Calculated properties

formula, symmetry, system, expt., functional, result
Zr6CN5, P2/m, uniaxially strained by +2.4% along [100], -, r²SCAN, longest N–X distance (X = first-shell neighbor) 2.366 Å; ⟨ε⊥⟩ -0.573 %
ScTaO4, Cmmm, "biaxial ε∥ = +0.8%, (001) plane", -, GGA-PBEsol, longest Sc–X distance (X = first-shell neighbor) 2.164 Å; strain perpendicular to the (001) plane -0.454 %
Sn2BiNbO6, -, "nanosheet, +3.2% equibiaxial in-plane strain", -, GGA-PBEsol, CBM depth below vacuum 3.0 eV
Mo2SeTe3, -, "sheet, -0.5% uniaxial strain in its plane, at right angles to a shortest lattice vector", -, r²SCAN, calculated Eg^dir 1.364 eV
α-GeSe, Pnma, +0.75% uniaxial strain along [001], "unstrained GeSe (orthorhombic, Pnma): band gap = 1.16 eV", GW (G0W0 from PBE), calculated Eg 1.2 eV
Nb5C2N3, R-3m, -, -, GGA-PBE, bulk modulus 294 GPa
Hf3CN2, P2/m, -, -, SCAN, density of states N(E) averaged over approximately EF ± 0.4 eV 0.242 states/eV per atom
KNaP2O6, R3, -, -, GGA-PBEsol, calculated Eg 4.4 eV